Calculated properties

reaction iPr-dad* → CH3CH(CH3)NCHCHNC(CH3)CH3* + H* on Ni/Si-terminated NiSi(111), iPr-dad: 1,4-diisopropyl-1,4-diazabutadiene by r²SCAN+rVV10//rev-vdW-DF2 (remark: the same calculation in rev-vdW-DF2 missed its lab check; the surface itself rearranges) => forward barrier Ea,fwd, referenced to the adsorbed reactant 1.48 eV
a free-standing (001) film of 8 cation layers cut from polar orthorhombic (Pca21) Hf0.5Zr0.5O2, polar axis c, Hf and Zr in alternate planes, with 2 H2O taken up on each face per 26 Å² cell, faces named by its polarization as cut by PBEsol on r²SCAN+rVV10 geometries (remark: the same calculation in r2SCAN+rVV10 missed its lab check; the film left that phase as it relaxed, and what it became depends on the search; rough, as the bare film leaves this phase) => adsorption energy per H₂O relative to the bare film (negative if favorable) -1.561 eV
near-interface Al_In in an a-Al₂O₃/a-In₃GaZn₂O₈ stack, 2.3 Å deep in a-In₃GaZn₂O₈, measured from interface 1 by HSE06 (remark: one site in one model; shallow levels aren't counted) => stable charge state q at EF = EV (amorphous In₃GaZn₂O₈) 2 e, stable charge state at the CBM of amorphous In₃GaZn₂O₈ 0.00 e
N on O's site in amorphous InGaZnO4 of low density (4.75 g/cm³), at an O site originally bonded to Ga at 1.82 Å, In at 2.07 Å, In at 2.17 Å by DD-PBE0 (remark: a learned potential made the glass; not checked against measurements, and a related check on crystals missed; a single hole may be bound too weakly; one site in one model) => correlation energy U including structural relaxation 1.54 eV